Computed values

* hexagonal close-packed aluminum, ε = +1.6% along [0001], all other strain components zero: MS2 (remark: doubtful) energy relative to the unstrained cell 1.941 meV/atom
* hcp Ru in P63/mmc, +3% uniaxial strain along [0001]: DFT (PBEsol) (remark: doubtful) energy relative to the unstrained cell 21.74 meV/atom
* monoclinic ScSbSe3 in P21/m, ε = +2% along [100], all other strain components zero: rVV10 energy relative to the unstrained cell 2.579 meV/atom, uniaxial stress, positive in tension 1.496 GPa
* monoclinic RbSiH2 in C2, under biaxial strain of +2% in the (100) plane: r2SCAN+D3(BJ)-ATM energy relative to the unstrained cell 1.160 meV/atom, mean in-plane stress, positive in tension 0.388 GPa